DFT results

Compound; Symmetry; System; Method; Result
Al3Ga2InP6; Pm, No. 6; Zn_Ga center (site 2 of 2), 1/4 substitution; PBEsol; "cell length a 5.524 Å; b-axis length 3.885 Å; c lattice constant 11.75 Å; ⟨d⟩ from the doped site to its 4 NNs 2.363 Å; relative change in volume per atom -0.310 %"
nickel disilicide; Fm-3m, No. 225; (111) facet, 15.7-Å-thick slab; PBE; density of electronic states g(E) within roughly 0.2 eV on either side of the Fermi level 0.334 states/eV per atom
NiPt2CoFe4; Cm, No. 8; -; PET-OMat-S (machine-learned potential); compression modulus 158 GPa
carborundum; C2, No. 5; Sn_C center (site 2 of 3), 1/15 substitution; GFN1-xTB (tight binding); density of electronic states g(E) within roughly 0.4 eV on either side of the Fermi level 0.088 states/eV per atom